| Crystal | Space group | Theory | Result |
|---|---|---|---|
| FeAuSi2 | R-3m | r2SCAN meta-GGA | density 8.72 g/cm³; energy above competing phases 276 meV/atom; cohesive energy 4.29 eV/atom; states at Fermi level 0.31 per eV per atom |
| YBiIrO5 | P21/c | r2SCAN+rVV10 | energy of formation -1.92 eV per atom |